Calculated properties

PBEsol gives a neutral Si-on-Zn antisite defect (SiZn) (site 3 of 3) in tetragonal ordered SrZn₂Ge₀.₅Si₁.₅ (P4̄m2) (30-atom supercell, referenced to the pure elements) a ΔE_f of 0.57 eV.

BEEF-vdW predicts that the (112̄0) surface plane of rhombohedral Br1 Sb1 Sr2 (R3̄m) (11.9-Å-thick slab) has an EA of 3.28 eV.

MS-B86bl gives the (101) surface plane of tetragonal Pd5 Rh1 (P4/mmm) (8.0-Å-thick slab) (remark: doubtful: it includes the strain energy of another functional's geometry) a surface energy σ of 1.85 J m-2.

AM05 gives S incorporated on the O sublattice (SO) (next to 2 Fe and 2 Ti) in triclinic iron dititanate (FeTi₂O₅) (P1̄) (substituted fraction x = 1/20) (remark: doubtful: it includes the strain energy of another functional's geometry) a substitution energy E_sub of 3.42 eV.